According to rev-vdW-DF2//r2SCAN+rVV10, the etch step CHF3(g) → CHF2 (on 3 Re) + F (on 1 Re) (CHF3 breaking its C-F bond) on clean Re(0001) slab (surface area of 1.05 nm² per cell) (remark: not checked against measurements) has an adsorption energy of the reactant in the initial state, negative when bound of -0.15 eV, an energy of reaction, separated reactants to product of -0.46 eV and a reaction energy of the same dissociation from separated reactants to the lowest-energy product found (bonding may differ from the equation) of -0.54 eV.

According to r2SCAN+rVV10//rev-vdW-DF2, AlCl3 on Al/Sc-terminated Al3Sc(111) with 4.3 preadsorbed N(CH3)2 per nm² (in-plane cell area 1.16 nm²) (remark: the same calculation in rev-vdW-DF2 missed its lab check on clean surfaces; the layer rearranges into a higher form than its reference, and a lower one may exist; it binds differently on the clean surface) has a change in adsorption energy relative to the clean surface (positive = weaker binding) of 0.44 eV.

At the r2SCAN meta-GGA level, a Ga atom (bonded to 4 O at 1.77 to 1.93 Å) in amorphous In-Ga-O with In:Ga = 1:2 (quenched, defect-free, sample ID 7) (remark: such values missed their lab check; a learned potential made the glass) shows a quadrupole interaction constant C_Q of the ⁷¹Ga nucleus of -21.6 MHz and an EFG tensor asymmetry of 0.35.

According to DFT (PBEsol), Mn diffusion in the fcc Rh matrix, away from grain boundaries (remark: the same calculation in r2SCAN missed its lab check) has a migration barrier of the Mn_Rh–V_Rh complex of 1.88 eV.

According to r2SCAN molecular dynamics, the recoil ejection of GeCl from the surface of Si0.5Ge0.5(100)-(2×1), with one H on each dimer atom, then modified (H replaced by Cl: 4.9 per nm²) (kick along the outward normal to the group GeCl as a whole, which has 2 Ge-Ge and 1 Ge-Si bonds to the surface and whose Ge lies 2.06 Å below the highest atom, 1.22 nm² cell at 0 K) (remark: not checked against measurements; the threshold for a recoil of one of its atoms alone could be quite different) has a minimum recoil kinetic energy needed to escape the surface of 6.83 eV and an E_th(recoil)/E_removal(frozen atoms) of 1.34.

According to r2SCAN with half a core hole, an O atom (of a hydroxyl; neighbours In at 2.16 Å (which has 6 O), In at 2.17 Å (5 O), In at 2.33 Å (5 O); H at 0.990 Å; 0.99 Å from the defect) at interstitial H (charge +1; as a hydroxyl; nearest metals In at 2.6 Å, In at 2.6 Å, In at 2.7 Å, Zn at 2.8 Å and Zn at 2.9 Å) in amorphous In-Zn-O with In:Zn = 2:1 (1 eV smearing, energy calibration from the experimental ZnO peak position) (remark: such values missed their lab check; a learned potential made the glass) has an onset energy of the oxygen K-edge NEXAFS spectrum at the 0.25 Mb level of 533.68 eV, a center of mass of the O K-edge XAS spectrum between 528 and 548 eV of 539.95 eV, an oxygen K-edge absorption peak energy (1st of 2 peaks) of 535.1 eV and an O K-edge XAS peak position (peak 2 of 2) of 539.7 eV.

According to transition-state theory with Eckart tunneling on PBE0-D3(BJ)//ωB97X-D3(BJ), the gas-phase proton-transfer reaction WH2Cl3 + H2 → WH3Cl2 + HCl (remark: the same calculation in ωB97M-V missed its lab check on rates; a structure keeps a stray imaginary mode; strong spin-orbit coupling is left out) has a common logarithm of the high-pressure limiting rate coefficient in cm³ molecule⁻¹ s⁻¹ at 100 °C of -25.1, a common logarithm of the high-pressure limiting rate coefficient in cm³ molecule⁻¹ s⁻¹ at 200 °C of -22.5, a common logarithm of the high-pressure limiting rate coefficient in cm³ molecule⁻¹ s⁻¹ at 300 °C of -20.7 and a common logarithm of the high-pressure limiting rate coefficient in cm³ molecule⁻¹ s⁻¹ at 400 °C of -19.5.

According to r2SCAN+rVV10, the etch step (*Ge)(*GeH)GeF2 + H2O(g) → (*Ge)GeF2(OH) + *GeH2 (H2O breaking the Ge-Ge chain bond; once the site has reacted with 1 HF) on H-terminated Ge(110) (one H per surface Ge atom) (simulation cell of 1.36 nm²) has a Ge-O distance at the transition state (a bond that the reaction forms) of 1.94 Å, a Ge-H distance at the transition state (a bond that the reaction forms) of 1.91 Å, a scissile O–H bond length in the transition structure of 1.13 Å, a TS bond distance of the Ge–Ge bond cleaved in the reaction of 3.55 Å and a lower-bound value of the transition structure's imaginary frequency of 213 cm-1.

According to spin-polarized r2SCAN+rVV10 on geometries relaxed without spin, an orthorhombic (Pca2_1) Hf0.5Zr0.5O2(001) ferroelectric capacitor with Ti-terminated TiN(111) electrodes at zero bias (8 cation planes thick, ordered alloy, rock-salt TiN strained to fit the film, abrupt single-domain model, polarization counted from cubic fluorite, with Ru in place of the metal of the electrode's first plane at its top interface) (remark: not checked against measurements) has an energy difference between polarization states (up minus down) of -1.22 J/m2.

According to LAK on r2SCAN geometries, germanium-doped AlSb (F-43m) with a dopant concentration of 5.4×10²⁰ atoms/cm³ (3.12% of the antimony replaced) (periodic impurity array (q = 0), undoped r2SCAN+rVV10 latt. params., w/o SOC) (remark: not checked against measurements) has a Fermi level depth below the valence band maximum (undoped host, rigid-band approximation, same hole concentration) of 0.180 eV and a DOS(E_F) of the pristine host under equivalent rigid-band hole doping of 4.5e+21 per eV per cm³.

At the r2SCAN meta-GGA level, Na at the coincidence interface of Cu(111) with N-terminated TiN(111) (one solute atom per 0.66 nm², matched at 4:3 surface cells, rotated by 30°, TiN strained by -2.4% and -2.4%) (remark: this method missed its lab check; an idealized interface, with no sites tried inside the TiN; the two sides sheared, so it depends on the coverage) shows a change in ideal work of separation per segregant atom, Rice-Wang thermodynamic model, segregant on the Cu fracture surface (negative if embrittling) of -1.34 eV and a work of separation with solute minus that without, per area (solute on the Cu side of the fracture) of -0.32 J/m2.

At the HSE06 on r2SCAN geometries level, an O atom (of a hydroxyl; neighbours Ga at 1.94 Å (which has 5 O), In at 2.31 Å (6 O); H at 0.968 Å; 0.97 Å from the defect) at interstitial H (charge +1; as a hydroxyl; nearest metals Ga at 2.4 Å, Ga at 2.6 Å, In at 2.8 Å, In at 3.1 Å and Zn at 3.3 Å) in amorphous InGaZnO4 of low density (5.24 g/cm³) (remark: such values missed their lab check; a learned potential made the glass; includes a lasting rearrangement of the glass) shows a ¹⁷O C_Q of -6.77 MHz and an EFG tensor asymmetry of 0.87.

According to r2SCAN meta-GGA, a substitutional germanium impurity at the silicon site next to hydrogen in an interstitial position (Ge_Si–H_i) in 4H-SiC (quasi-cubic Si site, spin moment 1 μB in charge state 0 and 0 μB in charge state -1) (remark: one charge is never the lowest (negative U); the pair isn't bound at some charges) has a generalised configuration coordinate offset ΔQ between the 0 and -1 charge states of 1.06 amu^½ Å and a maximum ionic displacement between the 0 and -1 charge states of 0.11 Å.

At the r2SCAN+rVV10 on rescaled r2SCAN geometries level, C bound to the Nb vacancy in NbN (space group P-6m2, #187) (remark: not checked against measurements) shows a log₁₀(N_vac/N_host) for a trapped C fraction of 0.5 at T = 100 °C of -30.7, a log₁₀(N_vac/N_host) for a trapped C fraction of 0.5 at T = 400 °C of -17.1 and a log₁₀(N_vac/N_host) for a trapped C fraction of 0.5 at T = 800 °C of -10.9.

At the G0W0@ωB97X-D3(BJ)//ωB97X-D3(BJ) level, gaseous TaCl4(OPh) (name: tetrachloro(phenoxo)tantalum) (remark: not checked against measurements) shows an electron binding energy of occupied level 13, numbered downward from the highest with degenerate levels taken together of 14.4 eV, an electron binding energy of occupied level 14, numbered downward from the highest with degenerate levels taken together of 15.1 eV, an electron binding energy of occupied level 15, numbered downward from the highest with degenerate levels taken together of 15.1 eV, an electron binding energy of occupied level 16, numbered downward from the highest with degenerate levels taken together of 15.5 eV, an electron binding energy of occupied level 17, numbered downward from the highest with degenerate levels taken together of 16.2 eV and an electron binding energy of occupied level 18, numbered downward from the highest with degenerate levels taken together of 17.0 eV.

At the PBEsol ΔSCF on r2SCAN+rVV10 geometries level, an O atom (in CH3O3S; bonded to S, and to Y of the surface; one of 3 alike) of the adsorbed product of the step OH* + MeSO3H → O3SMe* + H2O on hydroxylated bixbyite Y2O3(111), with 3.1 bridging OH per nm² (coverage 0.52 per nm²) (remark: not checked against measurements; the product may have lower forms) shows a core-level shift (CLS) of O 1s with respect to O bound to S in the free methanesulfonic acid molecule of -1.76 eV.

According to r2SCAN+rVV10, polar orthorhombic ZrO2 (space group Pca2_1) with 3.12% of the cations replaced by Ge and 3.12% by Ce (zero pressure, one Zr30GeCeO64 SQS) has a cell volume normalised by the number of cation sites of 34.08 Å³ and a mean polar shift of the anions from ideal fluorite positions of 0.261 Å.

According to HISS, a regular Si atom (as a self-trapping site) near the interface of SiO2 on Si(110) (4.4 Å into the amorphous SiO2 from interface 1, at a site bonded to 4 O, Fermi level at the VBM of Si) (remark: one site in one model; not checked against measurements) has a formation energy relative to the as-built neutral site at charge 0 of 0.00 eV.

At the rev-vdW-DF2 level, TiF4 on Al-terminated Al3Ti(110) with 15.0 F atoms per nm² preadsorbed (in-plane cell area 1.4 nm²) (remark: the surface itself rearranges; an adsorbed state may be short-lived; the layer has a lower arrangement that the search missed; may include a further rebuilding of the surface) shows a longest Ti–F bond in the adsorbed species of 1.77 Å.

At the r2SCAN ΔSCF on r2SCAN+rVV10 geometries level, a C atom (bonded to O and Co, and to O of the surface) of intact adsorbed dicobalt hexacarbonyl tert-butylacetylene on bare m-ZrO2(-111) surface (coverage 0.75 × 10¹⁴ cm⁻²) (remark: not checked against measurements; at best metastable, as a reacted form is lower; less sure, as electrons probably drifted into a level that the hole pulls down) shows a core-level C 1s binding-energy shift (relative to C bonded to O and Co in gaseous CCTBA, a mean over 6 such atoms) of -1.18 eV and a final-state (screening) part of the C 1s shift (relative to C bonded to O and Co in gaseous CCTBA, a mean over 6 such atoms) of -1.35 eV.

According to DD-PBE0 on HSE06 geometries, a substitutional hafnium impurity at the silicon site next to a substitutional magnesium impurity at the silicon site (Hf_Si–Mg_Si) in β-Si3N4 (charge -1, spin 1/2, about Cs symmetry, nucleus: Hf with 5 N at 1.98 to 2.64 Å, part of the defect, 1.98 Å from the atom with the most spin) (remark: the isotropic part lacks core polarization) has an A_iso(¹⁷⁷Hf) of -27.0 MHz and a dipolar ¹⁷⁷Hf hyperfine coupling constant T (A∥ = a_iso + 2T) of 7.62 MHz.

According to harmonic transition-state theory on RPBE//rev-vdW-DF2, the ligand-dissociation step Ru(cyclo[CCHCHCHCH])* ⟶ Ru* + cyclo[CCHCHCHCH]* at the Ru(10-15) surface (remark: an adsorbate's ring lies on the surface, and has nearly left its metal) has a log10 of the forward rate constant in s⁻¹ at 200 °C of 4.6, a log10 of the forward rate constant in s⁻¹ at 300 °C of 6.0 and a log10 of the forward rate constant in s⁻¹ at 400 °C of 7.1.

According to a mean-field microkinetic model on RPBE//rev-vdW-DF2 (worse than guessing on published processes), thermal ALD of Mo on Mo(111) from MoO2(acac)2, then N2H4 (doses: 10 Pa for 2 s then 100 Pa for 10 s, with 5 s purges, acac: acetylacetonate) (remark: this model missed its lab check; the precursor already loosens a ligand as it lands; the model has no sink for the precursor's carbon, so any that stays limits growth; saturation is unsure, as dense layers rebuild the surface; no growth of Mo, with solid Mo2C favoured; that may be false, as this functional puts deposition too far uphill; not yet steady) has a net Mo GPC at 300 °C of 0.012 atoms/nm².

At the r2SCAN meta-GGA level, cleavage through a sheet of Cl on N sites in the (100) plane of TiN (space group Fm-3m) (2.79 Cl per nm² or 1 per 4 primitive cells of the plane, neutral cell, cut between atomic planes 2.12 Å apart, with Ti and N outermost on both sides, with Cl on the relaxed surface after cleaving) shows a partial charge on chlorine from Bader analysis of -0.79 e, a shortest Cl-Ti interatomic distance of 2.73 Å and a vertical position of Cl with respect to the outermost host atom (positive outward) of 1.48 Å.

At the rev-vdW-DF2//r2SCAN+rVV10 level, the reaction O-AlMe(OiPr)* + OH → O-Al(OH)(OiPr)* + Me (ligand's substitution by a radical; following O-H* + AlMe2(OiPr) → O-AlMe(OiPr)* + CH4; the grafted Al is bonded to one O and one OH of the surface) on SiO2(101) surface (α-cristobalite) bearing 4.9 OH/nm² as single silanols (A = 1.63 nm² per surface cell) (remark: not checked against measurements) shows an energy of reaction between isolated reactants and isolated products of -2.03 eV, an energy of the adsorbed products relative to the separated reactants, before desorption of -2.35 eV and a desorption energy of the gas-phase product of 0.32 eV.

According to DD-PBE0 on HSE06 geometries, a substitutional cadmium impurity at the gallium site next to a substitutional phosphorus impurity at the nitrogen site (Cd_Ga–P_N) in wurtzite GaN (charge 0, spin 1/2, about Cs symmetry, nucleus: P with 3 Ga at 2.22 to 2.23 Å and 1 Cd at 2.42 Å, part of the defect and with the most spin) (remark: the isotropic part lacks core polarization) has an isotropic component of the phosphorus-31 hyperfine tensor of 102 MHz and a ³¹P anisotropic hyperfine coupling constant b (A∥ = a + 2b) of 191 MHz.

At the rev-vdW-DF2 level, the reaction SiH3F* → SiH3* + F* on Ir(100) (remark: this method missed its lab check; it probably has a faster way to split; only an estimate, as no saddle converged; a reactant or product has no intact minimum) shows an apparent activation energy relative to the gas-phase reactant of -0.14 eV.

At the optB88-vdW//rev-vdW-DF2 level, Mo(PF3)6 adsorbate on tetragonal MoSi2(112) (Si termination) precovered with PF3 at 1.8 nm⁻² (in-plane cell area 1.65 nm²) (remark: the same calculation in rev-vdW-DF2 missed its lab check on clean surfaces; the layer rearranges into a lower form than its reference) shows an adsorption energy E_ads (negative = bound) of -0.96 eV and a change in adsorption energy relative to the clean surface (positive = weaker binding) of -0.23 eV.

According to DFT (PBEsol), the band of the Al-O stretch of O bonded to three Al and Hf (mixed with the motion of the slab's own bonds; antisymmetric Al-O stretch of O bonded to two Al and Hf; one mode per cell) at the reacting site before the step HfCl3* → HfCl2* + Cl* (earlier: HfCl4 dissociates at its bond to Cl) on clean (0001) face of α-phase Al2O3 (in-plane cell area of 1.4 nm²) (remark: other bonds also changed, which the equation doesn't show) has a mean bond length ⟨r⟩ of the stretching bonds of 1.852 Å.

According to HSE06 on r2SCAN geometries, an In atom (bonded to 4 O; 2.79 Å from the defect) at interstitial H (charge -1; as a hydroxyl; nearest metals In at 2.4 Å, In at 2.7 Å, In at 2.8 Å, In at 2.8 Å and Zn at 3.2 Å) in amorphous In-Zn-O with In:Zn = 5:1 (remark: such values missed their lab check, which had only other elements; a learned potential made the glass; it may ionize in a larger cell; metals trap two of the electrons, and in HSE06 such forms are almost never as stable as charge +1; includes a lasting rearrangement of the glass) has a QCC C_Q for In-115 of 443 MHz.

According to rev-vdW-DF2//r2SCAN+rVV10, the reaction Sn* + 4 F* + 3 SiH4(g) → Sn vacancy + SnH3F(g) + 3 SiH3F(g) at a top Sn atom (originally bonded to 6 F) on SnF4(001) slab (surface area of 1.65 nm² per cell) (remark: r2SCAN+rVV10 missed its lab check on which materials etch) has a ΔE_overall per atom removed of 0.92 eV.

At the r2SCAN+rVV10 level, tetragonal (P42/nmc) Hf0.5Zr0.5O2 with Al on 9.38% of the cation sites and V on 9.38% of the cation sites (stress-free, one quasi-random Hf13Zr13Al3V3O64 cell) (remark: the tetragonal cell is distorted, and is tetragonal only on average) shows a mean BEC of Al of 3.24 e, a mean BEC of Hf of 5.25 e, a mean BEC of Zr of 5.37 e, a mean BEC of V of 5.38 e and a mean BEC of O of -2.56 e.